{"compound": "ZrHfAg2Sc2S8", "space_group": "C2/m", "method": "PET-OMat-S (machine-learned potential)", "ΔEf [eV per atom]": -1.41}
{"compound": "Au3Ca2Sr", "space_group": "P4/mmm", "method": "PET-MAD-S 1.6 (machine-learned potential)", "ΔEf [eV per atom]": -0.80}
{"compound": "AlIn2PAs2", "space_group": "I-4m2", "method": "r²SCAN", "ΔEf [eV per atom]": -0.45}
{"compound": "Mo4WGe10", "space_group": "Fmmm", "method": "DFT-LDA", "remark": "doubtful: it includes the strain energy of another functional's geometry", "ΔEf [eV per atom]": -0.15}